Simulation summary

Calculations on paramontroseite vanadium(IV) oxide (temperature: 300) with r2SCAN+U yield a share of the heat-carrying phonons' scattering that is by four-phonon collisions at 300 K by the Boltzmann equation in r2SCAN+U of 5.3 % and a free path beyond which half of the heat is carried at 300 K by the Boltzmann equation in r2SCAN+U of 35.3 nm. Calculations on tetragonal Mg4NiO5 in I4/mmm (temperature: 300) with r2SCAN+U yield a share of the heat-carrying phonons' scattering that is by four-phonon collisions at 300 K by the Boltzmann equation in r2SCAN+U of 6.3 %, a free path beyond which half of the heat is carried at 300 K by the Boltzmann equation in r2SCAN+U of 79.0 nm and a rise in the lattice thermal conductivity in r2SCAN+U at 300 K with one isotope of each element of 6.7 %. Calculations on rhombohedral NiGeO3 in R-3 (temperature: 300) with r2SCAN+U yield a share of the heat-carrying phonons' scattering that is by four-phonon collisions at 300 K by the Boltzmann equation in r2SCAN+U of 2.8 % and a free path beyond which half of the heat is carried at 300 K by the Boltzmann equation in r2SCAN+U of 74.2 nm. Calculations on Mo2O3 in R-3c (temperature: 300) with r2SCAN+U yield a share of the heat-carrying phonons' scattering that is by four-phonon collisions at 300 K by the Boltzmann equation in r2SCAN+U of 2.1 % and a free path beyond which half of the heat is carried at 300 K by the Boltzmann equation in r2SCAN+U of 103.9 nm. With r2SCAN+U, we obtain for rhombohedral KMoO2 in R-3m (temperature: 300) a share of the heat-carrying phonons' scattering that is by four-phonon collisions at 300 K by the Boltzmann equation in r2SCAN+U of 26.1 % and a free path beyond which half of the heat is carried at 300 K by the Boltzmann equation in r2SCAN+U of 22.6 nm. Calculations on MnV5Cl12 in C2/m with r2SCAN+U+rVV10 yield a share of the heat-carrying phonons' scattering that is by four-phonon collisions at 300 K by the Boltzmann equation in r2SCAN+U of 12.0 % and a free path beyond which half of the heat is carried at 300 K by the Boltzmann equation in r2SCAN+U of 34.0 nm. With r2SCAN+U, we obtain for SrV4O9 in P4/n (temperature: 300) a share of the heat-carrying phonons' scattering that is by four-phonon collisions at 300 K by the Boltzmann equation in r2SCAN+U of 6.5 % and a free path beyond which half of the heat is carried at 300 K by the Boltzmann equation in r2SCAN+U of 55.0 nm. With r2SCAN+U, we obtain for triclinic Ti4V2O11 in P-1 (temperature: 300) a share of the heat-carrying phonons' scattering that is by four-phonon collisions at 300 K by the Boltzmann equation in r2SCAN+U of 7.8 % and a free path beyond which half of the heat is carried at 300 K by the Boltzmann equation in r2SCAN+U of 24.4 nm. With r2SCAN+U+rVV10, we obtain for monoclinic V2BrClF4 in P2/m a share of the heat-carrying phonons' scattering that is by four-phonon collisions at 300 K by the Boltzmann equation in r2SCAN+U of 10.7 % and a free path beyond which half of the heat is carried at 300 K by the Boltzmann equation in r2SCAN+U of 17.5 nm. With r2SCAN+U, we obtain for monoclinic LiCuO2 in P21/c a share of the heat-carrying phonons' scattering that is by four-phonon collisions at 300 K by the Boltzmann equation in r2SCAN+U of 17.8 %. With r2SCAN+U, we obtain for rhombohedral NdCr19O48 in R3 (temperature: 300) a share of the heat-carrying phonons' scattering that is by four-phonon collisions at 300 K by the Boltzmann equation in r2SCAN+U of 20.0 % and a free path beyond which half of the heat is carried at 300 K by the Boltzmann equation in r2SCAN+U of 27.6 nm. With r2SCAN+U, we obtain for Sr6Ni5O15 in R32 (temperature: 300) a share of the heat-carrying phonons' scattering that is by four-phonon collisions at 300 K by the Boltzmann equation in r2SCAN+U of 9.9 % and a free path beyond which half of the heat is carried at 300 K by the Boltzmann equation in r2SCAN+U of 23.6 nm.